We ran optB88-vdW on BaCa<sub>3</sub>N<sub>2</sub>Sb<sub>2</sub>Zn<sub>2</sub> (Pm) (remark: doubtful: it includes the strain energy of another functional's geometry) and found that its energy of mixing from Ca2ZnNSb and Ba2ZnNSb in the P21/m structure is 11.34 meV/atom.
When Ba<sub>3</sub>CaN<sub>2</sub>Sb<sub>2</sub>Zn<sub>2</sub> (Pm) is calculated with PBEsol, the energy of mixing from Ca2ZnNSb and Ba2ZnNSb in the P21/m structure is 16.48 meV/atom.
When BaCaNSbZn (P2<sub>1</sub>/m) is calculated with HSE06, the energy of mixing from Ca2ZnNSb and Ba2ZnNSb in the P21/m structure is -15.20 meV/atom.